First-principles data

At the r2SCAN level, La2Sc2N3F3 [Pm] shows a mean distance between the Sc site and its first-shell neighbors of 2.379 angstrom.
According to PBE+D3(BJ), Bi2Sc2Se3Te3 [Cm] has a mean distance between the Sc site and its first-shell neighbors of 2.846 angstrom.
At the r2SCAN level, Sc4GeO8 [C2/m] shows a mean distance between the Sc site and its first-shell neighbors of 2.098 angstrom.
According to r2SCAN, GeSc2S2Te2 [Cm] (under 4 GPa) (remark: doubtful: the result may have an error that comes from the set-up or the analysis) has a mean distance between the Sc site and its first-shell neighbors of 2.711 angstrom.